DFT results

Ga substituting for Pd in Li2CdPd (Fm-3m) (1 in 8) was studied in revPBE, where its density of states within about 0.4 eV of the Fermi level equals 0.313 states/eV per atom.
Within PBEsol+SOC, alpha-Zr (P63/mmc) is found to have a density of states within about 0.4 eV of the Fermi level of 1.229 states/eV per atom.
Within PW91, neutral antisite Al on the As sublattice (next to 3 In and 3 Sc) in ScInAlAs3 (P3m1) (24-atom cell) is found to have a density of states within about 0.4 eV of the Fermi level of 0.330 states/eV per atom.
C substituting for N in HfTiN2 (P-3m1) (25% C) was studied in optB88-vdW, where its density of states within about 0.4 eV of the Fermi level equals 0.312 states/eV per atom.